{"compound": "rhombohedral Cd2TiSnO6", "space_group": "No. 146", "method": "LDA", "electron band mass [m0]": 0.34}
{"compound": "orthorhombic ordered InSe0.75S0.25", "space_group": "No. 31", "method": "PBE+D3(BJ)", "theoretical E_gap [eV]": 0.5}
{"compound": "trigonal ordered Mg0.25Hg0.75S", "space_group": "No. 156", "method": "r²SCAN+D4", "electron band mass [m0]": 0.07}
{"compound": "CdO", "space_group": "Fm-3m", "method": "LDA", "average DOS within approximately ±0.4 eV of the Fermi level [states/eV per atom]": 0.287, "Voigt–Reuss–Hill shear modulus [GPa]": 59.23, "aggregate Young's modulus Y (VRH) [GPa]": 158.7, "elastic modulus C11 [GPa]": 260.5, "elastic modulus C12 [GPa]": 117.8, "elastic modulus C44 [GPa]": 52.30}
{"compound": "cubic ordered Pb4C3Sn0.5Ge0.5", "space_group": "No. 216", "method": "GGA-PBE", "average DOS within approximately ±0.4 eV of the Fermi level [states/eV per atom]": 0.316, "enthalpy of mixing ΔH_mix from the P-43m end members Pb4C3Ge and Pb4C3Sn [meV atom⁻¹]": 4.347}
{"compound": "orthorhombic MnZnF2Cl2", "space_group": "No. 65", "system": "(100) surface plane, film 10.2 angstroms in thickness", "method": "GGA-PBEsol", "max. atomic spin moment ms [Bohr magnetons]": 3.929}
{"compound": "monoclinic Ta5V", "space_group": "No. 10", "method": "LDA", "average DOS within approximately ±0.4 eV of the Fermi level [states/eV per atom]": 1.365}
{"compound": "orthorhombic ZrSnSe4", "space_group": "No. 74", "system": "(110) surface plane, film 5.4 angstroms in thickness", "method": "GGA-PBE", "surface energy γ [J/m²]": 0.2}
{"compound": "trigonal Sc3GaB5Al3N12", "space_group": "No. 157", "method": "r²SCAN", "formation energy from the elements [eV/atom]": -1.0}
{"compound": "orthorhombic ordered NiGe0.5Si0.5", "space_group": "No. 31", "system": "(100) surface plane, film 10.2 angstroms in thickness", "method": "GGA-PBE", "work function [eV]": 4.7}
{"compound": "trigonal HfSSe", "space_group": "No. 156", "system": "P dopant on a Se site (PSe) (site 1 of 3), 1 of 12 replaced", "method": "r²SCAN", "remark": "doubtful", "net μ_spin per cell [Bohr magnetons]": 0.333, "max. atomic spin moment ms [Bohr magnetons]": 0.053}
{"compound": "Ge3Si5", "space_group": "P3m1", "system": "neutral Ge interstitial, 32-atom cell, Si-rich", "method": "GGA-PBEsol", "remark": "doubtful: it includes the strain energy of another functional's geometry", "formation energy E_f [eV]": 2.3}